When intermetallic TiCuGa (No. 194) (spin-restricted) is calculated with r2SCAN meta-GGA, the average volume per atom is 14.3 A^3/atom.
We ran r²SCAN+D4 on C5N4Cl8 (No. 82) and found that its average volume per atom is 23.4 A^3/atom.
When the scandium vanadium germanide ScVGe (No. 139) is calculated with r2SCAN meta-GGA, the formation energy from the elements is -0.65 eV per atom.
When AgBiOBr2 (P21/m) is calculated with r²SCAN+rVV10, the theoretical density is 7.51 g/cm^3, the formation energy ΔE_cp relative to the most competing phases is 11 meV atom⁻¹ and the cohesive energy is 3.24 eV per atom.